Computed values

At the r²SCAN level, Zn at the [1-100](11-22) STGB in hcp Ru (tilt axis [1-100], boundary plane (11-22)) (solute coverage of one atom per 0.95 nm²) (remark: this method missed its lab check) shows a solute segregation energy to the lowest-energy site from a substitutional site in bulk Ru (negative if bound) of -0.36 eV. At the r²SCAN level, Al segregant at the Ti-terminated Ru(0001)/TiN(111) coincidence interface (on the most strongly compressed Ru site, 1.01 nm²/solute, 16:13 matched surface cells, rotated 13.9°, TiN strained by 0.3%/0.3%) (remark: not checked against measurements; an idealized interface, with no sites tried inside the TiN) shows a ΔE_seg (bulk Ru substitutional reference, negative = exothermic segregation) of -0.18 eV. According to RPBE+D4, Co at the coincidence interface of Ru(0001) with two sheets of graphene (one solute atom per 0.82 nm², matched at 13:16 surface cells, rotated by 13.9°, graphene strained by -1% and -1%) (remark: not checked against measurements; an idealized interface, with no sites tried inside the graphene) has a solute segregation energy to the lowest-energy site from a substitutional site in bulk Ru (negative if bound) of -0.36 eV.